formula & system & theory & remark & core-level Mo 3d5/2 binding energy (from the Fermi level, calibrated to one measured line) [eV] & core-level Mo 3d5/2 binding-energy shift (relative to the substrate's own line) [eV] & initial-state part of the Mo 3d5/2 shift (relative to the substrate's own line) [eV] & final-state (screening) part of the Mo 3d5/2 shift (relative to the substrate's own line) [eV] \\
\hline
adsorbate-free Mo(110) & surface Mo atom (bonded to 10 Mo, and to Cl of the adsorbate; level with the adsorbate-free surface's top heavy atom; one of 5 alike) beside the adsorbed product of the step TiCl4 → TiCl3* + Cl*, θ = 0.89 nm⁻² & r2SCAN ΔSCF on r2SCAN+rVV10 geometries & its lab check passed, but had no case like this; the product may have lower forms & 227.74 & -0.15 & -0.01 & -0.14 \\